First-principles data

When a C atom (in CH3Ga; bonded to 3 H and Ga) of the adsorbed product of the step O-H* + O-GaMe2* → (O)2GaMe* + CH4 (earlier: GaMe3 binds at O-H and loses Me as CH4) on hydroxylated (0001) surface of α-Al2O3 with a bridging OH density of 15.3 nm⁻² (coverage 0.73 per nm²) is calculated with HSE06 ΔSCF on r2SCAN+rVV10 geometries (remark: not checked against measurements; the product may have lower forms), the core-level C 1s binding-energy shift (relative to C bonded to 3 H and Ga in gaseous GaMe3) is -1.09 eV.
When a C atom (in a molecule with no bond to the surface; bonded to 3 H and N; one of 4 alike) of intact adsorbed Mo(NtBu)2(NMe2)2 on α-cristobalite SiO2(101) with 2.4 OSiMe3 and 2.4 OH per nm² (coverage 0.61 per nm²) is calculated with r2SCAN ΔSCF on r2SCAN+rVV10 geometries (remark: not checked against measurements; one of several forms of this termination), the core-level C 1s binding-energy shift (relative to C bonded to 3 H and N in gaseous Mo(NtBu)2(NMe2)2) is -0.85 eV, the initial-state part of the C 1s shift (relative to C bonded to 3 H and N in gaseous Mo(NtBu)2(NMe2)2) is -0.07 eV and the final-state (screening) part of the C 1s shift (relative to C bonded to 3 H and N in gaseous Mo(NtBu)2(NMe2)2) is -0.78 eV.